Simulation summary

Compound & Space group & System & Theory & Remark & E(q = 0, Req of q = -1) − E(q = 0, Req of q = 0) [eV] & Huang–Rhys factor S for relaxation in charge state 0 from the geometry of charge state -1 & ħω_eff, charge state q = 0, along the 0/-1 configuration coordinate [meV] & ħω_eff, charge state q = -1, along the 0/-1 configuration coordinate [meV] & Emission linewidth at 0 K for hole capture by the -1 charge state [eV] \\
\hline
polar orthorhombic HfO₂ & #29 & Si substituting for Hf, N↑ − N↓ equivalent to 0 μB at q = 0 and 1 μB at q = -1, higher-lying local minimum at q = 0 & DD-r2SCAN & such values missed their lab check & 2.21 & 51 & 41 & 26 & 0.48 \\